Q: What does r²SCAN give for SmTaO4 in C2/c, monoclinic?
A: The zz component of the Ta electric-field-gradient tensor in its principal axis system is -26.0 ×10²¹ V/m², the (Vxx − Vyy)/Vzz at the Ta site is 0.15, the Ta NQCC (absolute value) is 1993 MHz and the frequency of the uppermost Ta NQR line is 426 MHz.

Q: What does r2SCAN+rVV10 give for Cs3SbAt in C2/m, monoclinic?
A: The zz component of the Sb electric-field-gradient tensor in its principal axis system is 41.5 ×10²¹ V/m², the (Vxx − Vyy)/Vzz at the Sb site is 0.04, the Sb NQCC (absolute value) is 545 MHz, the frequency of the uppermost Sb NQR line is 163 MHz, the zz component of the At electric-field-gradient tensor in its principal axis system is -6.54 ×10²¹ V/m² and the (Vxx − Vyy)/Vzz at the At site is 0.92.

Q: What does r²SCAN give for TiPt in Cmcm, orthorhombic?
A: The zz component of the Ti electric-field-gradient tensor in its principal axis system is 1.36 ×10²¹ V/m², the (Vxx − Vyy)/Vzz at the Ti site is 0.39, the Ti NQCC (absolute value) is 8.12 MHz and the frequency of the uppermost Ti NQR line is 1.71 MHz.

Q: What does r2SCAN+rVV10 give for K2YCrSe4 in P2/m, monoclinic?
A: The zz component of the Y electric-field-gradient tensor in its principal axis system is 2.66 ×10²¹ V/m², the (Vxx − Vyy)/Vzz at the Y site is 0.87, the zz component of the Cr electric-field-gradient tensor in its principal axis system is 0.67 ×10²¹ V/m², the (Vxx − Vyy)/Vzz at the Cr site is 0.75, the Cr NQCC (absolute value) is 2.43 MHz and the frequency of the uppermost Cr NQR line is 1.33 MHz.

Q: What does r2SCAN+rVV10 give for Ba2Cu2USe5 in C2/m, monoclinic?
A: The zz component of the Ba electric-field-gradient tensor in its principal axis system is 5.38 ×10²¹ V/m², the (Vxx − Vyy)/Vzz at the Ba site is 0.67, the Ba NQCC (absolute value) is 30.7 MHz, the frequency of the uppermost Ba NQR line is 16.5 MHz, the zz component of the Cu electric-field-gradient tensor in its principal axis system is 1.82 ×10²¹ V/m² and the (Vxx − Vyy)/Vzz at the Cu site is 0.24.

Task: estimate the r²SCAN result for Y4PdSn8 in Pmm2, orthorhombic.
Answer: zz component of the Pd electric-field-gradient tensor in its principal axis system 0.62 ×10²¹ V/m², (Vxx − Vyy)/Vzz at the Pd site 0.09, Pd NQCC (absolute value) 9.83 MHz and frequency of the uppermost Pd NQR line 2.94 MHz

Task: estimate the r2SCAN+rVV10 result for Tl2PdSe2 in Pbam, orthorhombic.
Answer: zz component of the Tl electric-field-gradient tensor in its principal axis system -13.1 ×10²¹ V/m², (Vxx − Vyy)/Vzz at the Tl site 0.16, zz component of the Se electric-field-gradient tensor in its principal axis system -17.0 ×10²¹ V/m² and (Vxx − Vyy)/Vzz at the Se site 0.04

Task: estimate the r²SCAN result for La2RuPN in P4/nmm, tetragonal.
Answer: zz component of the Ru electric-field-gradient tensor in its principal axis system 3.10 ×10²¹ V/m², (Vxx − Vyy)/Vzz at the Ru site 0.00, Ru NQCC (absolute value) 34.5 MHz, frequency of the uppermost Ru NQR line 10.3 MHz, zz component of the P electric-field-gradient tensor in its principal axis system -0.74 ×10²¹ V/m² and (Vxx − Vyy)/Vzz at the P site 0.00

Task: estimate the r²SCAN result for Sr2Cu4ZnGa3 in P-4m2, tetragonal.
Answer: zz component of the Sr electric-field-gradient tensor in its principal axis system -0.81 ×10²¹ V/m², (Vxx − Vyy)/Vzz at the Sr site 0.38, Sr NQCC (absolute value) 5.95 MHz, frequency of the uppermost Sr NQR line 0.979 MHz, zz component of the Zn electric-field-gradient tensor in its principal axis system 3.77 ×10²¹ V/m² and (Vxx − Vyy)/Vzz at the Zn site 0.00

Task: estimate the r²SCAN result for MnAl2Se2S2 in C2, monoclinic.
Answer: zz component of the Mn electric-field-gradient tensor in its principal axis system -2.26 ×10²¹ V/m², (Vxx − Vyy)/Vzz at the Mn site 0.77, Mn NQCC (absolute value) 18.1 MHz, frequency of the uppermost Mn NQR line 4.96 MHz, zz component of the Se electric-field-gradient tensor in its principal axis system -13.5 ×10²¹ V/m² and (Vxx − Vyy)/Vzz at the Se site 0.69

Q: What does r²SCAN give for La3AuC in C2/m, monoclinic?
A: The zz component of the C electric-field-gradient tensor in its principal axis system is 0.08 ×10²¹ V/m² and the (Vxx − Vyy)/Vzz at the C site is 0.83.

Q: What does r²SCAN give for Mg4Ag2Zn2Ga in P-1, triclinic?
A: The zz component of the Ag electric-field-gradient tensor in its principal axis system is 1.82 ×10²¹ V/m², the (Vxx − Vyy)/Vzz at the Ag site is 0.24, the zz component of the Zn electric-field-gradient tensor in its principal axis system is -3.30 ×10²¹ V/m², the (Vxx − Vyy)/Vzz at the Zn site is 0.87, the Zn NQCC (absolute value) is 9.74 MHz and the frequency of the uppermost Zn NQR line is 2.63 MHz.

Q: What does r²SCAN give for WNiB in Pnma?
A: The zz component of the B electric-field-gradient tensor in its principal axis system is 0.38 ×10²¹ V/m², the (Vxx − Vyy)/Vzz at the B site is 0.39, the B NQCC (absolute value) is 0.370 MHz and the frequency of the uppermost B NQR line is 0.190 MHz.

Q: What does r2SCAN+rVV10 give for AuTe2Se in C2/m, monoclinic?
A: The zz component of the Te electric-field-gradient tensor in its principal axis system is -10.6 ×10²¹ V/m², the (Vxx − Vyy)/Vzz at the Te site is 0.65, the zz component of the Se electric-field-gradient tensor in its principal axis system is 30.6 ×10²¹ V/m² and the (Vxx − Vyy)/Vzz at the Se site is 0.46.

Q: What does r²SCAN give for B6O in Cmcm?
A: The zz component of the O electric-field-gradient tensor in its principal axis system is -14.5 ×10²¹ V/m², the (Vxx − Vyy)/Vzz at the O site is 0.00, the O NQCC (absolute value) is 8.96 MHz and the frequency of the uppermost O NQR line is 2.69 MHz.

Task: estimate the r2SCAN+rVV10 result for Fr2PbS2 in P21/c.
Answer: zz component of the Pb electric-field-gradient tensor in its principal axis system 23.4 ×10²¹ V/m² and (Vxx − Vyy)/Vzz at the Pb site 0.79